formula & space group & theory & remark & energy relative to the Pmma structure [meV/atom] \\
\hline
SiSn & P6₃/mmc & rSCAN & doubtful: it includes the strain energy of another functional's geometry & 342.2 \\
wurtzite SiGe & - & PW91 & doubtful: it includes the strain energy of another functional's geometry & 35.17 \\